Q: What does r2SCAN give for TlAgHg2F8 (space group Pmmm, #47)?
A: The E_form is -1.7 eV per atom.

Q: What does r²SCAN+rVV10 give for K4Pu3ZrSe8 (space group R-3m)?
A: The E_form is -1.8 eV per atom.

Q: What does r2SCAN give for Sr2Zn3 (space group Cmce)?
A: The E_form is -0.2 eV per atom.

Task: estimate the r²SCAN+rVV10 result for Ba3PrInS6 (space group R-3c, #167).
Answer: E_form -2.1 eV per atom

Q: What does r2SCAN give for ScRhIn (space group Cmcm, #63)?
A: The E_form is -0.8 eV per atom.

Q: What does r²SCAN+U+rVV10 give for ScCrO2Br2 (space group Pmm2, #25)?
A: The E_form is -2.4 eV per atom.

Q: What does r²SCAN+rVV10 give for C9H8N2O7 (space group Fdd2, #43)?
A: The E_form is -0.4 eV per atom.

Task: estimate the r²SCAN+rVV10 result for C9H9BrO (space group P21/c, #14).
Answer: E_form -0.1 eV per atom

Q: What does r²SCAN+U give for Fr2NaPuI6 (space group Fm-3m, #225)?
A: The E_form is -1.6 eV per atom.

Q: What does r2SCAN give for Dy2Co12P7 (space group P-6)?
A: The E_form is -0.7 eV per atom.

Q: What does r2SCAN give for Sc2Mo3Ge4 (space group Pnma, #62)?
A: The E_form is -0.6 eV per atom.

Task: estimate the r2SCAN result for Ca3Cu3(AsO4)4 (space group C2, #5).
Answer: E_form -1.8 eV per atom

Task: estimate the r2SCAN result for TaRu (space group Cmmm, #65).
Answer: E_form -0.4 eV per atom

Q: What does r2SCAN give for La2CuAl (space group P21/m, #11)?
A: The E_form is -0.3 eV per atom.

Q: What does r2SCAN give for Y3Cu2Zn4 (space group C2/m, #12)?
A: The E_form is -0.4 eV per atom.

Task: estimate the r2SCAN result for Ca2Ag2Ga3 (space group C2/m).
Answer: E_form -0.4 eV per atom

Task: estimate the r2SCAN result for VPd2Pt8 (space group C2/m, #12).
Answer: E_form -0.2 eV per atom

Task: estimate the r2SCAN result for Sr2Au6Ga (space group Fm-3m).
Answer: E_form -0.6 eV per atom

Q: What does r2SCAN give for Ti3NiSi3 (space group C2/m, #12)?
A: The E_form is -0.8 eV per atom.

Task: estimate the r2SCAN result for ZrCoZn11 (space group C2/m, #12).
Answer: E_form -0.1 eV per atom

Q: What does r²SCAN+rVV10 give for Tl3Ce2PrS6 (space group C2/m, #12)?
A: The E_form is -1.7 eV per atom.

Q: What does r2SCAN give for Mg2Rh9Ir (space group P4/mmm, #123)?
A: The E_form is -0.1 eV per atom.

Task: estimate the r2SCAN result for RbAlAs2O7 (space group P-1, #2).
Answer: E_form -2.0 eV per atom

Task: estimate the r2SCAN result for orthorhombic Cu8GeS6.
Answer: E_form -0.2 eV per atom
When Cu8GeS6 (Pmn21) is measured, the formation enthalpy is -429 kJ/mol (298 K, EMF).

Task: estimate the r²SCAN+rVV10 result for FrCl5 (space group C2/m).
Answer: E_form -0.9 eV per atom

Task: estimate the r2SCAN result for La3Pd2Sn4 (space group C2/m, #12).
Answer: E_form -0.9 eV per atom

Q: What does r2SCAN give for TiVMn2 (space group Fm-3m, #225)?
A: The E_form is -0.2 eV per atom.

Q: What does r²SCAN+rVV10 give for C14H18BrNO4S (space group P21)?
A: The E_form is -0.3 eV per atom.

Task: estimate the r²SCAN+rVV10 result for Rb2RuBr2Cl4 (space group I4/mmm, #139).
Answer: E_form -1.4 eV per atom

Q: What does r²SCAN+rVV10 give for Ba2AlTiTe5 (space group Cmc21, #36)?
A: The E_form is -1.3 eV per atom.

Q: What does r²SCAN+rVV10 give for Tl2TeI2Br4 (space group I4/m, #87)?
A: The E_form is -0.6 eV per atom.

Q: What does r2SCAN give for Ca3Pd4Sn4 (space group Immm, #71)?
A: The E_form is -0.7 eV per atom.